First-principles data

When the (010) surface of Mo₄TaTi (Cmmm, orthorhombic) (14.3 Å film) is calculated with r²SCAN+SOC, the electronic density of states near the Fermi level (within about 0.2 eV) is 1.121 states/eV per atom.
We ran DFT-r2SCAN on a substitutional aluminum impurity at the magnesium site (Al_Mg) (site 6 of 6) in CuYMg₄ (Cmmm, orthorhombic) (1 in 32) and found that its substitution energy is -0.12 eV.